AlN, antisite nitrogen on the aluminum sublattice, charge -1, spin 1/2, about Cs symmetry, nucleus: Al with 4 N at 1.86 to 1.90 Å, 5.4 Å from the atom with the most spin, mean of 2 alike
functional: r2SCAN on HSE06 geometries
remark: the isotropic part lacks core polarization
²⁷Al isotropic hyperfine coupling constant: 2.33 MHz
b(²⁷Al) = (A∥ − A_iso)/2: 0.22 MHz

α-Al2O3 [R-3c], oxygen vacancy defect paired with a hydrogen interstitial defect, charge 0, spin 1/2, about C1 symmetry, nucleus: Al with 5 O at 1.87 to 2.02 Å, with the most spin
functional: PBEsol on HSE06 geometries
remark: this charge is never the stable one; the isotropic part lacks core polarization
²⁷Al isotropic hyperfine coupling constant: 811 MHz
b(²⁷Al) = (A∥ − A_iso)/2: 26.8 MHz